Calculated properties

According to BEEF-vdW, Ag2HgSiOTeSe2 (Cm) has a calculated band gap of 0.2 eV.
According to HSE06, Na5AuBr2Cl2 (#12) has a calculated band gap of 3.3 eV.
According to HISS, a (100) slab of Ba2OHI (#12) (film 6.1 angstroms in thickness) has a calculated band gap of 4.4 eV.
At the HSEsol level, a (110) slab of CuPtSb (#216) (film 12.9 angstroms in thickness) shows a calculated band gap of 0.0 eV.
According to PBEsol, a (110) slab of WIr (#123) (film 7.8 angstroms in thickness) has a calculated band gap of 0.0 eV.
According to rev-vdW-DF2, a sheet of Pb5SnSe6 (Amm2) (1 layer) has a calculated band gap of 1.1 eV.
According to PBEsol, TaRu2In (#225) has a calculated band gap of 0.0 eV.
At the HSE06 level, the (10-10) surface of Pd6SnSb2 (P-62m) (6.4 Å film) shows a calculated band gap of 0.0 eV.
At the DD-r²SCANH level, ordered Na0.5Li1.5CO3 (#164) shows a calculated band gap of 7.9 eV.
According to vdW-DF3-opt1, a (100) slab of ordered Ba0.5Sr0.5WO4 (#119) (film 3.9 angstroms in thickness) has a calculated band gap of 4.6 eV.
According to mBEEF, a (100)-cut slab of Mg2Zn2Al (~13 Å thick, indexed on the ordered crystal's axes) has a calculated band gap of 0.0 eV.
According to HSE06, a (100) slab of ZnVO3 (#62) (film 5.1 angstroms in thickness) has a calculated band gap of 2.7 eV.